DFT results

crystal & symmetry & system & functional & remark & result \\
\hline
aqueous cleavage of the Si-N bond of Si(NHSiH3)3-NH2 (a cluster model of silicon nitride) by water (helped by NH4⁺) & - & 3 further explicit waters, etchant at 1 mol/L, associative path & ωB97M-V/C-PCM//B3LYP-D4 & this method missed its lab check; the change with temperature is unreliable; the vibrations don't confirm a saddle; ωB97M-V's Si-N barriers are far below those from measured etch rates & log10 of the per-bond transition state theory rate in s⁻¹ at 80 °C in 1 M etchant 1.8 \\
methylated silica glass (SiCOH) with three Si atoms for every two methyl groups (simulation cell Si$_{27}$C$_{18}$O$_{45}$H$_{54}$) & - & reaction Si-O + HF → Si-F + H-O of one molecule with one Si-O bond, at one 1.64 Å bond picked for a low transition state, with the attacked Si bonded to 3 O and 1 C, and the leaving O to 2 Si at an angle of 127° to the bond, in the product & r²SCAN+rVV10 & the glass is a bond-switching model & r(Si_attacked–O_leaving) 3.81 Å; Si–F distance (attacked atom to the molecule's F) 1.62 Å; r(F_mol···H_transferred) 1.77 Å; distance between the leaving-group oxygen and the transferring hydrogen 0.97 Å \\
bixbyite In2O3 & Ia-3 & interstitial O, charge +1, spin 1/2, about C1 symmetry, nucleus: O with 1 O at 1.32 Å and 2 In at 2.18 to 2.32 Å, part of the defect and with the most spin & r²SCAN on HSE06 geometries & in a test radical the isotropic part was over 25% off the all-electron value & isotropic ¹⁷O HFCC -71.0 MHz; ¹⁷O anisotropic HFCC A$_{aniso}$ (A∥ = A$_{iso}$ + 2A_aniso) -90.9 MHz \\
zinc-blende SiGe & F-43m & interstitial W, an ordered alloy, in its lowest form at each charge & HSE06 & not checked against measurements & (+1/0) charge transition level above the VBM at -1.5% hydrostatic volume change 0.286 eV; (+1/0) charge transition level above the VBM at +1.5% hydrostatic volume change 0.324 eV; defect level (+1/0) above E$_{v}$ with -2% biaxial strain in the (001) plane, in the energetically preferred orientation 0.177 eV; defect level (+1/0) above E$_{v}$ with +2% biaxial strain in the (001) plane, in the energetically preferred orientation 0.167 eV; thermodynamic transition level (+1/0) relative to the valence band maximum, uniaxial stress along [110] giving -1% strain, energetically preferred orientation 0.228 eV; thermodynamic transition level (+1/0) relative to the valence band maximum, uniaxial stress along [110] giving +1% strain, energetically preferred orientation 0.274 eV \\
gaseous TeHPh & - & name: hydrido(phenyl)tellurium & PBE0-D3(BJ)//ωB97X-D3(BJ) & not checked against measurements; the ion is at best metastable & EA (adiabatic) -0.02 eV; vertical photodetachment energy of the anion 0.69 eV \\
amorphous InGaO_x (In/Ga = 1/1) & - & O atom (bonded to 3 In and 1 Ga; 3.93 Å from the defect) at an O vacancy holding one H (charge -1; as H on metal; the missing O was bonded to 3 In; nearest metals In at 1.7 Å, In at 1.9 Å, In at 2.4 Å, Ga at 3.4 Å and In at 3.4 Å) & HSE06 on r²SCAN geometries & such values missed their lab check; a learned potential made the glass; metals trap two of the electrons, and in HSE06 such forms are almost never as stable as charge +1 & C_Q(¹⁷O) -3.75 MHz \\
amorphous InGaZnO_x (In/Ga/Zn molar ratio 3/1/1) & - & metal atom (of those within 4 Å) whose 1s level changes most at an O vacancy (charge +2) & HSE06 ΔSCF on r²SCAN geometries & not checked against measurements; a learned potential made the glass; without the cell's charged background, about 0.2 eV higher per unit of positive charge; some sites include a lasting rearrangement of the glass & mean Zn 2p core-level binding-energy shift over 5 Zn sites (relative to the Zn mean in the defect-free film) 0.67 eV; Zn 2p CLS (min. of 5 Zn sites, site BE minus average Zn BE in the defect-free film) 0.43 eV; ΔBE(Zn 2p) relative to the Zn mean in the defect-free film (max of 5 Zn sites) 1.05 eV \\
gaseous Ti(NH2) & - & name: amidotitanium & ωB97M-V//ωB97X-D3(BJ) & - & cation relaxation energy (E$_{relaxed}$ − E$_{neutral}$ geometry) -0.04 eV; anion relaxation energy (E$_{relaxed}$ − E$_{neutral}$ geometry) -0.02 eV \\
amorphous HfO$_{2}$ with 6.7 OH/nm² & - & trichloro(cyclopentadienyl)hafnium adsorbed on a full inhibitor layer of bis(dimethylamino)dimethylsilane (bound by SiMe2(NMe2)2 + H* → SiC4H12N* + C2H7N; 1.7 per nm²), less one molecule per cell,, 1.19 nm² cell, gas at 10 Pa & transition-state theory on rev-vdW-DF2//r²SCAN+rVV10 & not checked against measurements; one patch of a glass that a learned potential made; with estimated vibrations & log10 θ$_{mol}$,eq (fractional, non-reactive) at 250 °C -7.0 \\
Al$_{2}$O$_{3}$ (amorphous) & - & one H2 molecule, at one cell's bottleneck, in a ring of 6 Al and 6 O atoms, centred 1.62 Å from the nearest atom of the undisturbed glass, closest contact H to Al 1.91 Å & transition-state theory on r²SCAN+rVV10 & not checked against measurements; a learned potential made the glass; uncertain by an order of magnitude or more; a real film may be far more permeable & log10(P in mol/m/s/Pa) for the given cell, dilute-gas regime, 25 °C -61.3; log10(P in mol/m/s/Pa) for the given cell, dilute-gas regime, 200 °C -43.7; log10(P in mol/m/s/Pa) for the given cell, dilute-gas regime, 400 °C -34.8 \\
bare Ir(111) & - & surface Ir atom (bonded to 9 Ir, and to 2 C of the adsorbate; 0.1 Å above the adsorbate-free surface's top heavy atom; one of 2 alike) beside intact adsorbed pyridine, coverage 0.98 per nm² & r²SCAN+rVV10 & - & minimum Ir–Ir bond length 2.66 Å; longest Ir-Ir bond distance 2.89 Å; minimum Ir–C bond distance to the adsorbed species 2.18 Å; maximum Ir–C bond distance to the adsorbate 2.20 Å \\
wurtzite beryllium monoxide & - & Cl incorporated on the O sublattice ($\mathrm{Cl_{O}}$), charge +1, no free-carrier scattering, 1e20 defects/cm³ & PBEsol (partly with r²SCAN force constants) + T-matrix and Boltzmann transport & the same calculation in r2SCAN missed its lab check on dopants that give free carriers & mean phonon-defect scattering rate at 3 THz (mass perturbation only) 0.28 ns⁻¹; mean phonon-defect scattering rate at 4 THz (mass perturbation only) 1.0 ns⁻¹; mean phonon-defect scattering rate at 6 THz (mass perturbation only) 8.5 ns⁻¹; mean phonon-defect scattering rate at 8 THz (mass perturbation only) 54 ns⁻¹; mean phonon-defect scattering rate at 12 THz (mass perturbation only) 44 ns⁻¹; mean phonon-defect scattering rate at 16 THz (mass perturbation only) 52 ns⁻¹ \\
gas-phase dissociation SiEtF2 → SiF2 + C2H5 & - & - & ωB97M-V//ωB97X-D3(BJ) & not checked against measurements & bond strength (BDE, 0 K) 1.46 eV \\
bare NiSi(010), in the setting Pnma, whose b is the shortest axis & - & C atom (bonded to F, and to 2 Si and Ni of the surface) of intact adsorbed CF, coverage 0.89 per nm² & RPBE ΔSCF on r²SCAN+rVV10 geometries & not checked against measurements; the thin slab distorts; the surface is metastable, as it has a lower form; a bond of the surface opens & shift in C 1s core ionisation energy (binding energy plus adsorbate-free surface work function) relative to carbon attached to 4 H in CH$_{4}$ gas -2.00 eV \\
pristine Ru(0001) & - & reaction Ru(tmm)(CO)3 → Ru(tmm)(CO)2* + CO* (Ru(tmm)(CO)3 = tricarbonyl(trimethylenemethane)ruthenium) at a full inhibitor layer of 1,2,4-triazole (bound by triazole → C2H3N3*; 3.8 per nm²), 1.57 nm² cell & r²SCAN+rVV10 & not checked against measurements; an unconfirmed saddle; the inhibitors move aside, over an unknown barrier & transition-state level, with the zero of energy at the separated reactants 0.07 eV; E$_{a}$ from the adsorbed state 0.81 eV; change in transition-state energy due to the inhibitor (inhibited − uninhibited, most favorable site on each) 4.01 eV \\
surface reaction CH$_{3}$C(CH$_{2}$)CH$_{3}$_ads → CH$_{3}$C(CH$_{2}$)CH$_{2}$_ads + H_ads on single-crystal Mo(110) & - & - & optB88-vdW//rev-vdW-DF2 & the same calculation in rev-vdW-DF2 missed its lab check & activation energy from the adsorbed reactant 0.47 eV; energy of the activated complex relative to the reactant in the gas phase -1.04 eV \\
Al/Sc-terminated Al$_{3}$Sc(111) with adsorbed AlI$_{3}$ & - & - & detailed balance with unit sticking on rev-vdW-DF2 & this method missed its lab check on binding energies & common logarithm of the desorption rate coefficient k$_{des}$ in s⁻¹ at 200 °C -9.4; common logarithm of the desorption rate coefficient k$_{des}$ in s⁻¹ at 300 °C -4.9; common logarithm of the desorption rate coefficient k$_{des}$ in s⁻¹ at 400 °C -1.7 \\
amorphous InGaZnO_x (In/Ga/Zn molar ratio 3/2/1) & - & O atom (bonded to 4 In; 3.50 Å from the defect) at interstitial H (charge -1; as H on metal; nearest metals Ga at 1.8 Å, In at 2.0 Å, Zn at 2.4 Å, In at 2.5 Å and Ga at 2.8 Å) & r²SCAN & not checked against measurements; a learned potential made the glass; usually not the lowest form at this charge; includes a lasting rearrangement of the glass; without the cell's charged background, about 0.2 eV higher per unit of positive charge; with the core hole its sign may differ & initial-state O 1s core-level binding energy shift relative to the O average in the defect-free film -0.13 eV; O 1s binding energy shift without final-state effects, relative to the same atom in the absence of the defect 0.01 eV \\
amorphous Al2O3 on β-Ga2O3(-201) & - & O atom (bonded to 3 Al at 1.75 to 1.85 Å; 1.1 Å into the amorphous Al2O3 from the interface) in a stack & r²SCAN ΔSCF on HSE06 geometries & atoms' shifts narrowly missed their lab check; one small model of the interface; the glass has partly ordered; includes this model's interface dipole & O 1s XPS chemical shift from the mean line in the interior of the β-Ga$_{2}$O$_{3}$ layer 0.82 eV \\
Si-terminated fluorite-type CoSi$_{2}$(111) with one C adatom per surface cell & - & cut with its top layer 0.77 Å above the next (Co) layer, 147 Å² surface cell & LAK + Boltzmann transport & the same calculation in r2SCAN missed its lab check on pure metals & non-specularity 1 − p of electron scattering (0 if specular) 0.525; slope of film resistivity versus inverse thickness per surface, thick-film limit 10.01 μΩ cm nm; diffuse electron scattering cross section per defect 33.4 Å²; surface-defect resistivity increase times thickness, referred to the clean surface, per 1 nm⁻² of defects 6.36 μΩ cm nm \\
oxygen vacancy in amorphous InGaZnO$_{4}$ (cooling rate 270 K/ps) & - & 168-atom sample no. 2 & HSE06 (relaxed in HSE06) + transition-state theory with r²SCAN prefactors & a learned potential made the glass; not checked against measurements; corrected for the glass's own relaxation & log10 of the defect diffusion coefficient in cm²/s at 100 °C, with the Fermi level at the CBM and trapping at charge 0 -20.5; log10 of the defect diffusion coefficient in cm²/s at 200 °C, with the Fermi level at the CBM and trapping at charge 0 -15.8; log10 of the defect diffusion coefficient in cm²/s at 300 °C, with the Fermi level at the CBM and trapping at charge 0 -12.9; log10 of the defect diffusion coefficient in cm²/s at 400 °C, with the Fermi level at the CBM and trapping at charge 0 -11.1 \\
near-interface oxygen vacancy in a-Al$_{2}$O$_{3}$/a-InGaZn$_{4}$O$_{7}$ & - & 0.1 Å into the amorphous Al2O3 from interface 1, at a site bonded to 2 Al + 2 Zn & HSE06 & one site in one model; one charge is only metastable; a nearby site is lower; a lower state of another sort isn't counted; not converged with the cell's size; a lower structure may be missing; this method missed its lab check & thermodynamic charge-state transition energy (+2/0) measured from the valence band top of amorphous Al$_{2}$O$_{3}$ 2.61 eV; (+2/0) charge transition level below the CBM of amorphous Al$_{2}$O$_{3}$ 2.82 eV \\
surface reaction CHCO_ads → CH_ads + CO_ads over Rh(211) & - & - & RPBE//rev-vdW-DF2 & - & activation energy from the adsorbed reactant 0.30 eV \\
pristine Pt(111) & - & acetylacetone (enol) adsorbed, 1.07 nm² cell & r²SCAN+rVV10 & its electronic state is in doubt & adsorption-induced change in cell dipole moment, positive with the positive end outward 0.56 e Å; adsorption-induced change in work function, ΔW -0.95 eV; adsorption-energy ZPE correction -0.01 eV; adsorption entropy from harmonic vibrational frequencies at 250 °C and 1 bar -216 J/(mol K) \\
wurtzite ZnO & P63mc & Ni on Zn's site, in its lowest form at each charge & DD-r²SCAN & not checked against measurements & relaxation volume for q = +1, E$_{F}$ at the VBM 0.3 Å^3; relaxation volume ΔV$_{rel}$ of the +1 charge state, Fermi energy at the conduction band edge 2.8 Å^3; strain derivative of the defect formation energy, dE_f/dε, for biaxial tension in the (001) plane, q = +1, E$_{F}$ at the VBM -16 meV/%; linear coefficient of E$_{f}$(ε) for uniaxial stress in the [100] direction, ε > 0 in tension, charge state +1, ε$_{F}$ at the VBM -4 meV/% \\
Ca-substituted polar orthorhombic ZrO$_{2}$ with Ca on 3.12% of cation sites and 1.56% of the O sites vacant to compensate it & - & (001) film at -3% biaxial strain, one quasi-random Zr31CaO63 cell, single domain, axis 1 the long one and 3 along the polarization as counted from fluorite & r²SCAN+rVV10 & - & clamped-ion elastic stiffness constant c33 438 GPa \\
gas-phase formation of Ta(CH$_{3}$O)Br$_{4}$ and HBr from TaBr$_{5}$ and CH$_{3}$OH by protonolysis & - & - & CCSD(T)//ωB97X-D3(BJ) & the same calculation in ωB97M-V missed its lab check on transition metals' reaction enthalpies & enthalpy of reaction at 298 K -45.3 kJ mol⁻¹ \\
α-cristobalite SiO2(101) with 4.9 single silanols per nm² & - & C atom (in C3H8AlO2; bonded to H, O and 2 C) of the adsorbed product of the step O-AlMe(OiPr)* + H2O → O-Al(OH)(OiPr)* + CH4 (earlier: AlMe2(OiPr) monomer binds at O-H and loses Me as CH4), coverage 0.61 per nm² & r²SCAN ΔSCF on r²SCAN+rVV10 geometries & not checked against measurements; the product may have lower forms & ΔBE(C 1s) vs. C bonded to H, O and 2 C in AlMe2(OiPr)(g) -0.18 eV; initial-state part of the C 1s shift (relative to C bonded to H, O and 2 C in gaseous AlMe2(OiPr)) 0.37 eV; final-state (screening) part of the C 1s shift (relative to C bonded to H, O and 2 C in gaseous AlMe2(OiPr)) -0.55 eV \\
regular Zn-O bonding site near the all-amorphous interface of SiO$_{2}$ on InGaZnO$_{4}$ & - & 0.6 Å into the amorphous SiO2 from interface 1, total charge 0, reaction: Zn-O + H2O → Zn-OH + H-O & r²SCAN & one path at one site in one model; the bonds that change differ from those named; not checked against measurements & activation energy of the forward reaction 1.99 eV; reverse barrier 0.27 eV; reaction energy ΔE$_{r}$ (E$_{FS}$ − E$_{IS}$) 1.72 eV \\
gaseous ZnMe(nPr) & - & name: methyl(propyl)zinc & ωB97M-V//ωB97X-D3(BJ) & - & C 2p component of the MO emptied upon vertical ionization 80 %; H 1s component of the MO emptied upon vertical ionization 9 %; C 2s component of the MO emptied upon vertical ionization 5 %; proportion of the orbital vacated on vertical ionisation lying outside the occupied shells of the free atoms 4 %; RMS radius of the vertically ionized orbital 2.1 Å \\
scission of CH$_{2}$CCH* into CHCCH* and H* on the (011) face of IrSi terminated by Si (axes b < a < c) & - & - & harmonic transition-state theory on optB88-vdW//rev-vdW-DF2 & the same calculation in rev-vdW-DF2 missed its lab check on barriers & log10 of the forward rate constant in s⁻¹ at 200 °C 2.7; log10 of the forward rate constant in s⁻¹ at 300 °C 4.6; log10 of the forward rate constant in s⁻¹ at 400 °C 5.9; log10 of the reverse rate coefficient in s⁻¹ per surface site at 300 °C, for unit coverages of the reacting species 5.8 \\
rocksalt-phase AlN, O on 6.25% of anion sites, compensating cation vacancies on 2.08% of cation sites & - & stress-free, Al47N45O3 cell & LDA & the same calculation in r2SCAN+rVV10 missed its lab check & energy above the wurtzite phase 185.1 meV per formula unit \\